DFT results

interstitial chlorine impurity just beneath the (10$\bar{1}$0) face of ruthenium, 1.4 Cl atoms/nm², lowest-energy site 2.15–4.3 Å below the surface by rev-vdW-DF2 (remark: this method missed its lab check on pure metals; metastable, as a structure with a displaced host atom lies over 1 eV lower) => ΔE$_{abs}$ = E(host + Cl) + ½ E(H$_{2}$, gas) − E(host) − E(HCl, gas) 7.10 eV, E − E(Cl on surface) 8.83 eV